Simulation summary

| Crystal | Symmetry | Case | Method | Remark | Result |
|---|---|---|---|---|---|
| TiTa3NbC5 | R3m | Pb substituting for Ta (site 3 of 3), 16.7% Pb | GGA-PBEsol | - | D(E) averaged from about 0.4 eV below to about 0.4 eV above E_F 0.276 states/eV per atom |
| D019 Ni3Zr | - | neutral Vac_Zr, calculated in a cell of 24 atoms | SCAN | - | D(E) averaged from about 0.4 eV below to about 0.4 eV above E_F 1.087 states/eV per atom |
| Co4MoSi4V3 | P-43m | - | GGA-PBE | doubtful | D(E) averaged from about 0.4 eV below to about 0.4 eV above E_F 0.431 states/eV per atom |
| AgAl2Co | P4/mmm | Au_Ag, biaxially strained by -3% in the ordered crystal's own (001) plane, 1 out of 8 | GGA-PBEsol | - | D(E) averaged from about 0.4 eV below to about 0.4 eV above E_F 0.407 states/eV per atom; degree of spin polarisation around E_F 8.87 %; total spin moment per cell 2.985 μ_B; maximum atom-resolved spin moment 0.379 μ_B |
| rhodium aluminide (RhAl) | R-3m | - | GGA-PBEsol | doubtful | D(E) averaged from about 0.4 eV below to about 0.4 eV above E_F 0.299 states/eV per atom |
| ordered Hf0.5Zr0.5 | R-3m | Sc_Hf, x_Sc = 6.25% | GGA-PBE | - | D(E) averaged from about 0.4 eV below to about 0.4 eV above E_F 1.493 states/eV per atom |
| AgInCr4Se8 | F-43m | - | GGA-PBEsol | doubtful | D(E) averaged from about 0.4 eV below to about 0.4 eV above E_F 0.122 states/eV per atom; degree of spin polarisation around E_F 51.64 % |
| ordered Zr0.5Ti0.5Ge | Pmma | neutral Ge_Zr, calculated in a cell of 32 atoms | GGA-PBEsol | - | D(E) averaged from about 0.4 eV below to about 0.4 eV above E_F 0.591 states/eV per atom |
| ordered Sn0.4Si0.6 | R3m | neutral Vac_Si (site 2 of 6), calculated in a cell of 30 atoms | AM05 | - | D(E) averaged from about 0.4 eV below to about 0.4 eV above E_F 0.206 states/eV per atom |
| B2 CoAl | Pm-3m | neutral Co vacancy, 32-atom cell | DFT-LDA | - | D(E) averaged from about 0.4 eV below to about 0.4 eV above E_F 0.451 states/eV per atom |
| TiH | Fm-3m | neutral Ti vacancy, 54-atom cell | r²SCAN | - | D(E) averaged from about 0.4 eV below to about 0.4 eV above E_F 0.757 states/eV per atom |
| rock-salt InSe | Fm-3m | Sb substituting for In, 1 in 16 | PBE+D4 | - | D(E) averaged from about 0.4 eV below to about 0.4 eV above E_F 0.453 states/eV per atom |
| LaIrGe3 | I4mm | - | GGA-PBE | - | D(E) averaged from about 0.4 eV below to about 0.4 eV above E_F 0.331 states/eV per atom |
| RhRu4 | P6_3/mmc | - | r²SCAN | - | D(E) averaged from about 0.4 eV below to about 0.4 eV above E_F 0.931 states/eV per atom |
| NiCuAl | Imm2 | neutral Al vacancy, 27-atom cell | GGA-PBE | - | D(E) averaged from about 0.4 eV below to about 0.4 eV above E_F 0.439 states/eV per atom |
| AlCu3 | Pmmn | - | WC | - | D(E) averaged from about 0.4 eV below to about 0.4 eV above E_F 0.317 states/eV per atom |